First-principles data

1. triclinic C₈H₁₁BF₄N₆O₂ (P1̄): r2SCAN+rVV10 electron effective mass along the b axis 2.7 m_e
2. trigonal Cr₂Se₃S (P3m1): r2SCAN+rVV10 effective mass of electrons in the (001) plane 1.4 m_e, me*[001] 35 m_e